DFT results

At the DFT (r2SCAN) level, Ca3NbAs3O (Pnma) shows an effective electron mass in the b direction of 0.73 m₀, an electron effective mass m_e* along the a direction of 1.0 m₀ and an electron effective mass m_e* along the c direction of 1.4 m₀. According to DFT (r2SCAN), V6NiPd (Pm-3) has a total magnetic moment per atom of 0.00 μ_B/atom. At the hybrid DFT (HSE06) level, BaBi2O4 (C2/m) shows a calculated band gap E_g of 3.72 eV. At the DFT (r2SCAN) level, BiLiBO3 (P-1) shows a minimum B–O interatomic distance of 1.37 Å, a minimum Li–O interatomic distance of 1.87 Å and a minimum Bi–O interatomic distance of 2.23 Å. At the DFT (r2SCAN) level, Zn5Rh2Y4 (P2/m) (remark: metallic, and in good metals electrons carry most of the heat) shows a Pugh's ratio B/G of 3.07, a v_l of 3.98 km/s, a v_t of 1.90 km/s, a mean sound velocity v_m of 2.14 km/s, a Debye temperature T_D of 231 K and a minimum lattice thermal conductivity of 0.57 W/(m K). At the r2SCAN+rVV10 level, Mn3PSe8 (R-3m) shows a d(log moment)/d(log volume) of 0.36 and a K of 28.8 GPa. At the DFT (r2SCAN) level, LaY6In (P4/mmm) shows an unscreened free-electron (Drude) plasma energy of 2.11 eV, a minimum unscreened ħω_p over polarizations of 1.98 eV, a lowest volume plasmon energy E_p of 11.74 eV, a Q_LSP (−ε′/ε″) at 633 nm of 0.27, a percentage of solar radiation absorbed by an opaque slab of 41 % and a T_vis of a 10 nm film of 30 %. At the DFT (r2SCAN) level, CoTmGe2 (Cmcm) shows a worst-axis ρ_0λ of 40.1 ×10⁻¹⁶ Ω m².